Simulation summary

Boltzmann equation in r2SCAN run on ScAl3O3N2 (P6_3mc), temperature: 300, grain: 20 finished: average κL at 300 K (BTE, r2SCAN) = 25.28 W/m·K, lattice thermal conductivity along the least conductive direction at 300 K (BTE, r2SCAN) = 19.29 W/m·K, ratio of maximum to minimum directional lattice thermal conductivity at 300 K from the Boltzmann transport equation with the r2SCAN functional = 1.47, mean ratio of phonon line width to phonon frequency at 300 K (DFT-BTE, r2SCAN) = 1.5 %, fractional contribution of intermode tunnelling to κph at T = 300 K from the phonon Boltzmann equation in r2SCAN = 2 %, r2SCAN lattice thermal conductivity at 300 K for a grain size of 20 nm = 8.5 W/m·K
r2SCAN+rVV10 run on CsAu3S2 (cesium gold sulfide) (P-3m1) finished: heat of formation = -0.52 eV per atom
time-dependent LDA run on Cs2NaCeCl6 (Fm-3m) finished: energy loss at the strongest EEL peak by time-dependent density functional theory = 22.3 eV
r²SCAN run on Zr3Mo3BP2 (P-62m) finished: ρ = 7.58 g cm⁻³, decomposition energy ΔEd (compound minus competing phases) = 62 meV/atom, E_coh = 6.07 eV per atom, DOS(EF) = 0.78 per eV per atom
r2SCAN+rVV10 run on NaGeAs (R3m) finished: hole effective mass in the heaviest direction = 3.41 m_0, splitting between the top two valence bands at the VBM = 0.83 eV, smallest vertical gap to the next band up among states near the conduction band edge = 1.33 eV, smallest energy separation to the next band among states near the valence band maximum = 0.54 eV, averaged effective mass of the heavier carrier type (electron or hole) = 0.39 m_0, e–h directional contrast = 25.1
r²SCAN run on RbSc5Te8 (rubidium scandium telluride) (C2/m) finished: optical permittivity ε_opt = 9.51
r2SCAN+rVV10 run on Sr3Hg6Cd5Te2 (R-3m) finished: theoretical bandgap energy = 0.00 eV
r²SCAN run on Tl2Zr(BO3)2 (R-3m) finished: average electron effective mass = 1.10 m_0
PBEsol, quasi-harmonic to first order run on TbNi2P2 (terbium nickel phosphide) (I4/mmm) finished: direction-averaged linear CTE at 300 K from PBEsol = 11.7 ppm/°C, mean linear CTE (300–1000 K, PBEsol) = 12.6 ppm/°C, thermodynamic Gruneisen parameter γth from PBEsol at T = 300 K = 2.05, PBEsol temperature derivative of pressure at constant volume at 300 K = 5.59 MPa/K
r2SCAN+rVV10 run on CsRbI3 (cesium rubidium iodide) (Cm) finished: magnetization M = 0.00 μB per atom
linear response in PBEsol run on tetragonal titanium(II) hydride finished: electron-phonon coupling strength = 0.24
r²SCAN run on Ba4AgPbP (barium silver lead phosphide) (I2_12_12_1) finished: magnetization M = 0.00 μB per atom
GGA-PBEsol run on YTh (P4/mmm) finished: logarithmically averaged phonon energy ħω_log = 9.6 meV, London magnetic penetration depth of the defect-free crystal = 49 nm, ξ0 (clean limit) = 147 nm, spread of SC gap Δ(k) over the FS = 47 %, λ × mean-squared phonon energy = 82 meV²
r2SCAN+rVV10 run on NaTmTi2O6 (sodium thulium titanium oxide) (Pmn2_1) finished: heat of formation = -3.41 eV per atom
r²SCAN run on NaZrS2 (sodium zirconium sulfide) (P-3m1) finished: magnetization M = 0.00 μB per atom
r²SCAN run on RaPtF6 (R-3), temperature: 300 finished: lattice contribution to the thermal conductivity at 300 K, maximized over direction (Boltzmann equation, r2SCAN functional) = 3.96 W/m·K, lowest directional κL at 300 K (r2SCAN) = 1.91 W/m·K, r2SCAN anisotropy ratio (max/min) of the lattice thermal conductivity κL at 300 K = 2.1, κL (avg., isotopically pure, 300 K, r2SCAN-BTE) = 2.59 W/m·K, mean fractional phonon linewidth ⟨Γ/ω⟩ at T = 300 K from r²SCAN = 2.6 %, fractional contribution of intermode tunnelling to κph at T = 300 K from the phonon Boltzmann equation in r2SCAN = 5 %